Computed values

compound  method  interface energy [J m⁻²]
Hf2Cu–Si(110) interface  DFT (r2SCAN)  0.06